α-alumina (R-3c), aluminum self-interstitial, μ_tot(q = +3) = 0 μB, μ_tot(q = +2) = 1 μB
functional: HISS
remark: one charge is never the lowest (negative U); such values missed their lab check
relaxation energy (charge +3, from the geometry of charge +2): 3.36 eV
Huang Rhys factor (charge +3, from the geometry of charge +2): 52
effective phonon energy (charge +3, along the +3/+2 configuration coordinate): 61 meV
effective phonon energy (charge +2, along the +3/+2 configuration coordinate): 59 meV
emission width at 0 K (hole capture at charge +2): 0.97 eV

wurtzite zinc oxide (P63mc), zinc-site indium adjacent to an oxygen-site vacancy, N↑ − N↓ equivalent to 0 μB at q = +3 and 1 μB at q = +2, higher-lying local minimum at q = +3
functional: DD-r²SCAN
remark: one charge is never the lowest (negative U); the pair isn't bound at some charges; such values missed their lab check
relaxation energy (charge +3, from the geometry of charge +2): 1.06 eV
relaxation energy (charge +2, from the geometry of charge +3): 1.47 eV

monoclinic hafnium oxide, oxygen-site carbon adjacent to hafnium-site lanthanum, 4-fold Hf-coordinated O site, mean distance 2.20 Å, total magnetic moment 1 μB for q = -2 and 0 μB for q = -3, metastable configuration for q = -3
functional: HISS
remark: the pair isn't bound at some charges; such values missed their lab check
relaxation energy (charge -2, from the geometry of charge -3): 1.02 eV
Huang Rhys factor (charge -2, from the geometry of charge -3): 30
effective phonon energy (charge -2, along the -2/-3 configuration coordinate): 27 meV
relaxation energy (charge -3, from the geometry of charge -2): 0.99 eV
Huang Rhys factor (charge -3, from the geometry of charge -2): 29
effective phonon energy (charge -3, along the -2/-3 configuration coordinate): 28 meV

cubic gallium arsenide, platinum at an interstitial site, μ_tot(q = +1) = 1 μB, μ_tot(q = 0) = 0 μB
functional: DD-r²SCAN
remark: from an extrapolated curve; such values missed their lab check
relaxation energy (charge +1, from the geometry of charge 0): 0.18 eV
Huang Rhys factor (charge +1, from the geometry of charge 0): 18

wurtzite aluminum nitride (P63mc), aluminum-site arsenic, μ_tot(q = +2) = 0 μB, μ_tot(q = +1) = 1 μB
functional: HISS
remark: one charge is never the lowest (negative U); such values missed their lab check
relaxation energy (charge +2, from the geometry of charge +1): 2.00 eV
Huang Rhys factor (charge +2, from the geometry of charge +1): 24
effective phonon energy (charge +2, along the +2/+1 configuration coordinate): 82 meV
relaxation energy (charge +1, from the geometry of charge +2): 1.47 eV
Huang Rhys factor (charge +1, from the geometry of charge +2): 25
effective phonon energy (charge +1, along the +2/+1 configuration coordinate): 55 meV

disilicon dinitride oxide (Cmc21), silicon-site chromium, μ_tot(q = -1) = 3 μB, μ_tot(q = -2) = 4 μB
functional: HSE
remark: such values missed their lab check
relaxation energy (charge -1, from the geometry of charge -2): 1.01 eV
Huang Rhys factor (charge -1, from the geometry of charge -2): 17
effective phonon energy (charge -1, along the -1/-2 configuration coordinate): 50 meV
relaxation energy (charge -2, from the geometry of charge -1): 0.96 eV
Huang Rhys factor (charge -2, from the geometry of charge -1): 18
effective phonon energy (charge -2, along the -1/-2 configuration coordinate): 45 meV

hexagonal La2O3 (P-3m1), C on O's site, net spin 1 μB at charge +1 and 2 μB at charge 0, in a metastable form at charge 0
functional: HISS
remark: one charge is never the lowest (negative U); from an extrapolated curve; such values missed their lab check
relaxation energy (charge 0, from the geometry of charge +1): 1.20 eV
Huang Rhys factor (charge 0, from the geometry of charge +1): 48

4H-silicon carbide, silicon-site beryllium adjacent to silicon-site magnesium, h-site Si next to h-site Si, N↑ − N↓ equivalent to 1 μB with defect charge -1 and 0 μB with defect charge -2, not the ground-state form but a metastable one at charge -2
functional: HISS
remark: the spin is unsure; such values missed their lab check
relaxation energy (charge -1, from the geometry of charge -2): 0.45 eV
Huang Rhys factor (charge -1, from the geometry of charge -2): 6.4
effective phonon energy (charge -1, along the -1/-2 configuration coordinate): 64 meV
relaxation energy (charge -2, from the geometry of charge -1): 0.51 eV
Huang Rhys factor (charge -2, from the geometry of charge -1): 6.8
effective phonon energy (charge -2, along the -1/-2 configuration coordinate): 70 meV